Simulation summary

clean (0001) surface of ruthenium, tricarbonyl(trimethylenemethane)ruthenium adsorbed on a full inhibitor layer of pinacolborane (bound by HBpin → BC6H12O2* + ½ H2; 2.5 per nm²), 1.57 nm² periodic slab model; r²SCAN+rVV10; minimum C(molecule)–H(inhibitor) distance: 2.57 Å; height of the precursor's Ru relative to the undisturbed layer's topmost non-H atom: 2.5 Å; total Bader charge of the adsorbed molecule: -0.02 e
bare Mo(110), MoO2Cl2 adsorbed on a full inhibitor layer of octylphosphonic acid (bound by OctPO3H2 → PC8H18O3* + ½ H2; 5.9 per nm²), less one molecule per cell,, 1.54 nm² cell, gas at 10 Pa; transition-state theory on rev-vdW-DF2//r²SCAN+rVV10 (remark: not checked against measurements; it binds more strongly between the inhibitors; the reference layer relaxed to a lower form; with estimated vibrations); log10 of the equilibrium site occupancy (fraction of sites) by the intact molecule at 400 °C, neglecting reactions: -7.7
bare (100) face of TiN, reaction Ru(tmm)(CO)3 → Ru(tmm)(CO)2* + CO* (Ru(tmm)(CO)3 = tricarbonyl(trimethylenemethane)ruthenium) at a full inhibitor layer of dichlorodimethylsilane (bound by SiMe2Cl2 → SiC2H6Cl* + Cl*; 1.7 per nm²), less one molecule per cell,, 1.78 nm² periodic slab model; rev-vdW-DF2//r²SCAN+rVV10 (remark: not checked against measurements; from a constrained structure, not a true saddle; its electronic state is in doubt); energy barrier with respect to the adsorbed state: 1.03 eV
amorphous HfO2 with 6.7 OH per nm², tetrakis(dimethylamido)hafnium adsorbed on a full inhibitor layer of benzotriazole (bound by benzotriazole + OH* → C6H4N3* + H2O; 4.2 per nm²), less one molecule per cell,, 1.19 nm² cell; optB88-vdW//r²SCAN+rVV10 (remark: not checked against measurements; one patch of a glass that a learned potential made); non-dissociative adsorption energy (negative if bound): -1.05 eV
a-SiO2 slab with 4.1 surface OH per nm², reaction [C6H5O]* + Ru(tmm)(CO)3 → [C6H5O]Ru(tmm)(CO)2* + CO (Ru(tmm)(CO)3 = tricarbonyl(trimethylenemethane)ruthenium) at a full inhibitor layer of phenol (bound by phenol + OH* → C6H5O* + H2O; 4.1 per nm²), less one molecule per cell,, surface cell area 1.45 nm², p = 10 Pa; transition-state theory on HSE06-D3(BJ)//r²SCAN+rVV10 (remark: not checked against measurements; from a constrained structure, not a true saddle; one patch of a glass that a learned potential made; the slab has a lower form; with estimated vibrations); Arrhenius activation energy E_a with the adsorbed state as initial state, T = 250 °C: 2.57 eV; log10 of the rate constant from the adsorbed state in s⁻¹ at 250 °C: -12.8; common logarithm of the rate coefficient for the reverse process (per second) at 250 °C: 10.9; log10 of the reactive sticking coefficient at 250 °C: -25.0
clean (111) surface of copper, reaction Si(OH)(OtBu)3 → C12H27O4Si* + H* (by O-H scission; Si(OH)(OtBu)3 = tris(tert-butoxy)(hydroxy)silane), 1.48 nm² periodic slab model; rev-vdW-DF2//r²SCAN+rVV10 (remark: not checked against measurements); ΔE_r for forming the adsorbed products from the non-interacting reactants, with the surface annealed: -1.18 eV
clean (110) surface of tungsten, reaction [C5H4N]* + Mo(cht)(CO)3 → [C5H4N]Mo(cht)(CO)2* + CO (Mo(cht)(CO)3 = tricarbonyl(cycloheptatriene)molybdenum) at a full inhibitor layer of pyridine (bound by pyridine → C5H4N* + ½ H2; 4.7 per nm²), 1.48 nm² periodic slab model; optB88-vdW//r²SCAN+rVV10 (remark: not checked against measurements; a higher saddle may lie on the way; a spectator ligand has slipped on or left its metal; an unconfirmed saddle); TS energy relative to separated reactants: 2.30 eV; energy barrier with respect to the adsorbed state: 3.06 eV
amorphous Si3N4 surface with 4.3 NH2 nm⁻² and 4.3 NH nm⁻², reaction N-H* + Y(MeCp)3 → N-Y(MeCp)2* + MeCpH (Y(MeCp)3 = tris(methylcyclopentadienyl)yttrium), surface cell area 1.16 nm², p = 10 Pa; transition-state theory on rev-vdW-DF2//r²SCAN+rVV10 (remark: not checked against measurements; its edge-sharing tetrahedra may be unusually reactive; one patch of a glass that a learned potential made; the reference surface relaxed to a lower form; the slab has a lower form); Arrhenius activation energy for product desorption into the gas phase at 250 °C: 0.67 eV; log10 of the desorption rate constant of the gaseous product in s⁻¹ at 250 °C: 10.7
uncovered cubic TaN(100) in a distorted form, reaction Mo(C6H6)2 → C12H11Mo* + H* (by C-H scission, on the surface's metal atoms), 1.54 nm² periodic slab model; RPBE//r²SCAN+rVV10 (remark: r2SCAN+rVV10 missed its lab check on barriers; a lower, reacted state exists; a structure isn't fully relaxed; its electronic state is in doubt; the ideal slab's distortion is peculiar to this cell; the saddle may be that of another motion); energy barrier with respect to the adsorbed state: 1.46 eV
amorphous Al2O3 with 7.2 OH per nm², reaction [C6H6N]* + WOCl4 → Cl* + [C6H6N]WOCl3 at a full inhibitor layer of aniline (bound by aniline + OH* → C6H6N* + H2O; 4.5 per nm²), 1.11 nm² cell, gas at 10 Pa; transition-state theory on HSE06-D3(BJ)//r²SCAN+rVV10 (remark: not checked against measurements; from a constrained structure, not a true saddle; one patch of a glass that a learned potential made; the constraint may raise the top; the slab has a lower form; with estimated vibrations); log10 of the reactive sticking coefficient at 400 °C: -15.5
Mo native oxide, modeled as a-MoO3 with 4.1 OH/nm², reaction Mo(MeCp)(CO)2(NO) → Mo(MeCp)(CO)(NO)* + CO (Mo(MeCp)(CO)2(NO) = dicarbonyl(methylcyclopentadienyl)(nitrosyl)molybdenum), surface cell area 1.46 nm², p = 10 Pa; transition-state theory on optB88-vdW//r²SCAN+rVV10 (remark: r2SCAN+rVV10 missed its lab check on sticking probabilities; an upper limit; from a constrained structure, not a true saddle; one patch of a glass that a learned potential made; with estimated vibrations); Arrhenius activation energy E_a with the adsorbed state as initial state, T = 250 °C: 0.54 eV; log10 of the rate constant from the adsorbed state in s⁻¹ at 250 °C: 6.7; log10 of the reactive sticking coefficient at 250 °C: -2.0
w-CoO(0001) with a bridging OH density of 5.7 × 10¹⁴ cm⁻² (Co native oxide model), reaction Ru(tmm)(CO)3 → Ru(tmm)(CO)2* + CO (Ru(tmm)(CO)3 = tricarbonyl(trimethylenemethane)ruthenium) at a full inhibitor layer of ethanol (bound by EtOH + OH* → C2H5O* + H2O; 5.7 per nm²), less one molecule per cell,, 1.40 nm² periodic slab model; r²SCAN+rVV10 (remark: not checked against measurements; from a constrained structure, not a true saddle); TS energy relative to separated reactants: 2.15 eV; energy barrier with respect to the adsorbed state: 2.57 eV; ΔE_TS, inhibited minus uninhibited surface, each at its best site: 1.46 eV
Si(100)-(2×1), with one Cl on each dimer atom, reaction RuCp2 → Ru(C5H5)* + C5H5* (opening one of the surface's Si-Si bonds; RuCp2 = bis(cyclopentadienyl)ruthenium), 1.18 nm² cell; r²SCAN+rVV10 (remark: this method missed its lab check on barriers); energy barrier with respect to the adsorbed state: 3.78 eV; TS energy relative to separated reactants: 3.20 eV